| formula | space group | functional | result |
|---|---|---|---|
| C9H13NOS2 | P21/m | DFT-HSE06 | calculated smallest direct band-gap energy E_g,dir 3.84 eV; calculated E_gap with SO coupling 3.77 eV |
| Sn2GaNaBr6 | R3 | DFT-HSE06 | calculated smallest direct band-gap energy E_g,dir 3.07 eV; calculated E_gap with SO coupling 2.81 eV; calculated lowest direct energy gap with spin–orbit effects 2.83 eV |